Simulation summary

Compound; Symmetry; Method; Result
monoclinic CaCoTeO6; C2; r2SCAN+U; net spin moment 0.11 Bohr magnetons per atom
monoclinic lanthanum yttrium arsenide LaY4As5; C2/m; r2SCAN+rVV10; "ε″ (interband, 3 eV) 9.4; ε″ (interband, 5 eV) 9.2"
orthorhombic SrPd2In intermetallic; Pmmn; DFT (r2SCAN); compression modulus 51 GPa
monoclinic tantalum niobium carbide Ta2Nb2C3; C2/m; DFT (r2SCAN); "lightness in the CIE L*a*b* color space 77; CIE 1976 a* coordinate 3; color parameter b* -1; CIE 1976 a,b chroma 3"
orthorhombic strontium lutetium selenide SrLu2Se4; Pnma; r2SCAN+rVV10; formation energy per atom -2.21 eV per atom
orthorhombic RbGe2Br5; Cmcm; r2SCAN+rVV10 shifted to the HSE06 gap; "refractive index n (λ → ∞) 2.40; optical dielectric constant 5.77; n at 589 nm 2.94; static electronic birefringence 0.574; refractive-index anisotropy at 589 nm 1.544; threshold energy for direct absorption of 1 per micrometer 2.22 eV"
tetragonal Ra2CmMoO6; I4/mmm; r2SCAN+U; net magnetisation 0.00 μB per formula unit
monoclinic Ba3Cu2Au4 intermetallic; C2/m; DFT (r2SCAN); elastic tensor component C46 2.4 GPa